Calculated properties

Task: estimate the DD-PBE0 on HSE06 geometries result for the magnesium–vacancy pair (Va<sub>C</sub>–Mg<sub>C</sub>) in diamond (C) (q = -2, S = 1, approximate D<sub>3d</sub> symmetry) (remark: such values missed their lab check; not corrected for spin contamination).
Answer: D<sub>SS</sub> 915 MHz and spin-spin ZFS parameter abs(E<sub>SS</sub>) 0.00 MHz